First-principles data

gaseous ZnMe(tBu) (name: (tert-butyl)(methyl)zinc) was studied in B2GP-PLYP-D3(BJ)//ωB97X-D3(BJ), where its ionisation energy (vertical) equals 8.32 eV. Within r2SCAN meta-GGA, the Ti interstitial in corundum-type gallium(III) oxide is found to have a Bader charge of the Ti atom in charge state +3 of 1.96 e and a Bader charge of the Ti atom in charge state +2 of 1.82 e. Within HSE06 on r²SCAN geometries, a Zn atom (bonded to 4 O; 3.47 Å from the defect) at an O vacancy holding one H (charge -1; as H on metal; the missing O was bonded to 2 Ga and 1 Zn; nearest metals Zn at 1.6 Å, Ga at 1.8 Å, Zn at 3.0 Å, Ga at 3.2 Å and Zn at 3.3 Å) in non-crystalline Ga-Zn oxide of metal composition Ga:Zn = 1:2 (remark: such values missed their lab check; a learned potential made the glass; metals trap two of the electrons, and in HSE06 such forms are almost never as stable as charge +1) is found to have a C_Q(⁶⁷Zn) of 14.3 MHz. The reaction OH* + aniline → NHPh* + H2O (surface group's replacement) on amorphous SiO2 with 4.1 OH per nm² (1.45 nm² cell) was studied in transition-state theory on ωB97M-V//r²SCAN+rVV10 (remark: not checked against measurements; a higher saddle may lie on the way; one patch of a glass that a learned potential made), where its log₁₀ of the first-order rate constant for reaction from the adsorbed state, in s⁻¹, at 100 °C equals -10.2, its log₁₀ of the first-order rate constant for reaction from the adsorbed state, in s⁻¹, at 200 °C equals -5.5, its log₁₀ of the first-order rate constant for reaction from the adsorbed state, in s⁻¹, at 300 °C equals -2.5 and its log₁₀ of the first-order rate constant for reaction from the adsorbed state, in s⁻¹, at 400 °C equals -0.3. Within TASK, H interstitial near the amorphous HfO2/amorphous In2O3 interface (amorphous HfO2 layer, 5.4 Å away from interface 2, bonded to 1 oxygen when the charge is +1 and to 2 hafnium when it is -1) (remark: one site in one model; one charge is only metastable; the same calculation in HSE06 missed its lab check) is found to have an Et − Ev (+1/0), a-In2O3 of 4.98 eV and an Et − Ev (+1/-1), a-In2O3 of 2.92 eV. Within CCSD(T)//ωB97X-D3(BJ), gaseous SiCl2(NCMe) (name: (acetonitrile)dichlorosilicon) (remark: not checked against measurements) is found to have an ionisation energy (vertical) of 8.33 eV, an adiabatic ionization energy (AIE) of 7.44 eV, an adiabatic electron affinity (anion is a weakly bound complex of fragments) of 1.28 eV and a vertical detachment energy (VDE) of the anion as a loosely bound fragment complex of 1.91 eV. Within r2SCAN meta-GGA, an N dangling bond (backed by two Si) near the interface of Si3N4 on the polar faces of Al0.25Ga0.75N (3.3 Å into the amorphous Si3N4 from interface 1, the metal face, (0001), of Al0.25Ga0.75N against Si3N4, total charge 0, reaction: N-H + H′2 → N-H′ + HH′) (remark: one path at one site in one model; not checked against measurements) is found to have a forward activation energy of 1.83 eV, a barrier height for the reverse reaction of 1.83 eV and a total-energy change from initial to final state of 0.00 eV. Within r²SCAN+rVV10, the reaction Si3H8(g) + H* → Si2H5* + SiH4(g) (exchange with a surface group; the molecule's Si atom gives one of its own H atoms to the leaving group, and takes the surface's) at a surface Si atom on hydrogen-passivated silicon (110) surface (1.25 nm² supercell) is found to have a R(Si-Si) in the transition-state geometry, new bond of 3.19 Å, a TS bond distance Si-H, shorter of the two bonds formed in the reaction of 1.57 Å, a TS bond distance Si-H, longer of the two bonds formed in the reaction of 2.15 Å, a TS bond length of the Si–Si bond that is cleaved of 2.91 Å, a TS bond length of the shorter of the two Si–H bonds that are cleaved of 1.53 Å and a R(Si-H) in the transition-state geometry, longer of the two bonds broken of 1.75 Å. the gas-phase reaction Hf(CH3)2Cp2 + cyclo[OSiH2OSiH2OSiH2] → Hf(OSiH2OSiH2OSiH2CH3)(CH3)Cp2 (second reactant: a molecular model of a siloxane ring of three Si; surface modeled: silica) was studied in transition-state theory with Eckart tunneling on ωB97M-V//ωB97X-D3(BJ) (remark: not checked against measurements), where its base-10 logarithm of the limiting high-pressure rate constant k∞ in cm³ molecule⁻¹ s⁻¹ at 100 °C equals -27.9, its base-10 logarithm of the limiting high-pressure rate constant k∞ in cm³ molecule⁻¹ s⁻¹ at 200 °C equals -25.6, its base-10 logarithm of the limiting high-pressure rate constant k∞ in cm³ molecule⁻¹ s⁻¹ at 300 °C equals -24.1 and its base-10 logarithm of the limiting high-pressure rate constant k∞ in cm³ molecule⁻¹ s⁻¹ at 400 °C equals -23.1. Within r²SCAN + one-dimensional multiphonon theory with HSE06 coupling, a N antisite on the Ga site in hexagonal gallium(III) nitride (spin-polarized, total moment 1 μB at charge state -1 and 2 μB at charge state -2) (remark: the spin is unsure; from an extrapolated curve; other routes probably dominate; such values missed their lab check badly, and real capture can be far faster) is found to have a direct multiphonon hole capture cross-section at 300 K, charge state -2 of 1e-23 cm². Within HSE06 (partly with r²SCAN force constants) + T-matrix and Boltzmann transport, Ga substituting for Si in zinc-blende Ge0.5Si0.5 (ordered host, defect in charge state -1, excluding free-carrier scattering) (remark: the same calculation in r2SCAN missed its lab check on dopants that give free carriers; the real, disordered material conducts heat much less well) is found to have a defect concentration at which κ_latt(300 K) is 10% below its defect-free value of 8.1e+18 cm^-3 and a defect concentration at which κ_latt(300 K) is 50% below its defect-free value of 1.5e+20 cm^-3. Within HSE06 hybrid DFT, beryllium- and silicon-codoped wurtzite GaN, with 16.7% and 16.7% of cation sites occupied, respectively (fully relaxed, single Ga32Be8Si8N48 SQS) (remark: not checked against measurements) is found to have a static relative permittivity εr normal to c at constant strain of 9.82 and a static dielectric tensor component ε33 at fixed strain of 10.68.